{"formula": "Zn4ZrTiO8", "sg": "C2/m", "xc": "r²SCAN", "nearest neighbours (Ti–O) [Å]": 1.96, "nearest neighbours (Zn–O) [Å]": 1.96, "nearest neighbours (Zr–O) [Å]": 2.07}
{"formula": "SmPdPb", "sg": "P-62m", "xc": "r²SCAN", "nearest neighbours (Pd–Pb) [Å]": 2.86, "nearest neighbours (Sm–Pd) [Å]": 3.10}
{"formula": "AcCeNa2Se4", "sg": "No. 10", "xc": "r2SCAN+rVV10", "nearest neighbours (Ce–Se) [Å]": 2.99, "nearest neighbours (Na–Se) [Å]": 3.04, "nearest neighbours (Ac–Se) [Å]": 3.08}
{"formula": "ScY3Li4Te8", "sg": "No. 166", "xc": "r2SCAN+rVV10", "nearest neighbours (Sc–Te) [Å]": 2.97, "nearest neighbours (Li–Te) [Å]": 3.00, "nearest neighbours (Y–Te) [Å]": 3.06}
{"formula": "Ba4BiScTi4O15", "sg": "Cmmm", "xc": "r²SCAN", "nearest neighbours (Ti–O) [Å]": 1.91, "nearest neighbours (Sc–O) [Å]": 2.00, "nearest neighbours (Bi–O) [Å]": 2.76, "nearest neighbours (Ba–O) [Å]": 2.81}
{"formula": "IrCoTe6", "sg": "No. 148", "xc": "r²SCAN", "nearest neighbours (Co–Te) [Å]": 2.56, "nearest neighbours (Ir–Te) [Å]": 2.65}
{"formula": "AlCu4Mn", "sg": "No. 65", "xc": "r²SCAN", "nearest neighbours (Cu–Cu) [Å]": 2.49, "nearest neighbours (Cu–Al) [Å]": 2.54, "nearest neighbours (Mn–Cu) [Å]": 2.54}
{"formula": "Cs3Ce2ScS6", "sg": "C2/m", "xc": "r2SCAN+rVV10", "nearest neighbours (Sc–S) [Å]": 2.66, "nearest neighbours (Ce–S) [Å]": 2.86, "nearest neighbours (Cs–S) [Å]": 3.43}